DFT results

| Formula | System | Theory | Remark | Thermochemical threshold Eth(0 K) [eV] |
|---|---|---|---|---|
| the gas-phase dissociative electron attachment e⁻ + SnEt4 → SnEt3⁻ + C2H5 | - | B2GP-PLYP-D3(BJ)//ωB97X-D3(BJ) | not checked against measurements | 1.13 |
| gas-phase DEA channel Mo(CO)2(N2) + e⁻ → Mo(CO)(N2)⁻ + CO | - | B2GP-PLYP-D3(BJ)//ωB97X-D3(BJ) | not checked against measurements; the double hybrid and the other functionals disagree; a ground state's spin is unsure | 2.13 |
| gas-phase electron-impact dissociative ionization e + SnF4(CO) → SnF3(CO)⁺ + F + 2e | - | B2GP-PLYP-D3(BJ)//ωB97X-D3(BJ) | not checked against measurements | 13.42 |
| gas-phase dissociative electron attachment e⁻ + SnMe3(NH2) → SnMe3 + NH2⁻ | - | B2GP-PLYP-D3(BJ)//ωB97X-D3(BJ) | not checked against measurements | 2.63 |
| gas-phase dissociative electron attachment e⁻ + ZrCpBr3 → ZrBr3 + Cp⁻ | - | PBE0-D3(BJ)//ωB97X-D3(BJ) | not checked against measurements | 2.48 |
| the gas-phase ion-pair formation e⁻ + Al(C5Me5) → Al⁺ + C5Me5⁻ + e⁻ | - | r2SCAN-D4//ωB97X-D3(BJ) | not checked against measurements | 8.66 |
| the gas-phase ion-pair formation e⁻ + SnMe3(OCH2CF3) → SnMe3⁺ + OCH2CF3⁻ + e⁻ | - | ωB97M-V//ωB97X-D3(BJ) | not checked against measurements | 7.60 |
| gas-phase DEA channel Se(NH2)2 + e⁻ → Se(NH2)⁻ + NH2 | - | r2SCAN-D4//ωB97X-D3(BJ) | not checked against measurements | 0.86 |
| electron attachment to an isolated W(CO)2(NO) molecule with dissociation into neutral W(CO)2 and the NO⁻ anion | - | PBE0-D3(BJ)//ωB97X-D3(BJ) | not checked against measurements | 3.15 |
| the gas-phase ion-pair formation e⁻ + CClBrI2 → CBrI2⁺ + Cl⁻ + e⁻ | - | r2SCAN-D4//ωB97X-D3(BJ) | not checked against measurements | 6.61 |
| gas-phase DEA channel IrO(OH) + e⁻ → IrO⁻ + OH | - | PBE0-D3(BJ)//ωB97X-D3(BJ) | not checked against measurements | 2.34 |
| gas-phase dissociative electron attachment e⁻ + Hf(OtBu)2 → Hf(OtBu) + OtBu⁻ | - | PBE0-D3(BJ)//ωB97X-D3(BJ) | not checked against measurements | 3.48 |
| gas-phase dissociative electron attachment e⁻ + Ta(NtBu)(NEt2)3 → Ta(NtBu)(NEt2)2 + NEt2⁻ | - | r2SCAN-D4//ωB97X-D3(BJ) | not checked against measurements | 3.11 |
| gas-phase DEA reaction PH(SiH3) + e⁻ → P(SiH3) + H⁻ | - | CCSD(T)//ωB97X-D3(BJ) | not checked against measurements | 2.50 |
| the gas-phase dissociative ionization e⁻ + SiH(SH) → Si(SH) + H⁺ + 2 e⁻ | - | ωB97M-V//ωB97X-D3(BJ) | not checked against measurements | 16.68 |
| dissociative electron ionisation of an isolated Y(NH2)3 molecule into Y(NH2)2⁺, neutral NH2 and 2 outgoing electrons | - | B2GP-PLYP-D3(BJ)//ωB97X-D3(BJ) | not checked against measurements | 9.64 |
| the gas-phase dissociative electron attachment e⁻ + AlCl2(NCO) → AlCl(NCO) + Cl⁻ | - | PBE0-D3(BJ)//ωB97X-D3(BJ) | not checked against measurements | 1.37 |
| electron-impact fragmentation of BiOF gas into the cation BiO⁺ and the atomic anion F⁻ | - | r2SCAN-D4//ωB97X-D3(BJ) | not checked against measurements | 8.97 |
| gas-phase dissociative electron attachment e⁻ + PhSH → C6H5S⁻ (SMILES [S]c1ccccc1) + H | parent molecule: benzenethiol | PBE0-D3(BJ)//ωB97X-D3(BJ) | not checked against measurements | 1.03 |
| HfF4⁻ + NH3⁺ ion-pair channel of gas-phase HfF4(NH3) under electron impact | - | ωB97M-V//ωB97X-D3(BJ) | not checked against measurements | 10.76 |
| the gas-phase dissociative ionization e⁻ + MoCl2(PMe3) → MoCl2 + PMe3⁺ + 2 e⁻ | - | ωB97M-V//ωB97X-D3(BJ) | not checked against measurements | 9.57 |
| electron attachment to an isolated SeO(OH) molecule with dissociation into neutral SeO and the OH⁻ anion | - | CCSD(T)//ωB97X-D3(BJ) | not checked against measurements | 0.81 |
| dissociative attachment process e + TiCl4(PH3) → Cl + TiCl3(PH3)⁻ in the gas phase | - | B2GP-PLYP-D3(BJ)//ωB97X-D3(BJ) | not checked against measurements | 1.71 |
| gas-phase dissociative ionization e⁻ + iPr-amd → (CH3)2CHNC(CH3)N⁺ (rearranged) + iPr + 2 e⁻ | parent molecule: the neutral radical of the N,N'-diisopropylacetamidinato ligand | ωB97M-V//ωB97X-D3(BJ) | not checked against measurements | 8.70 |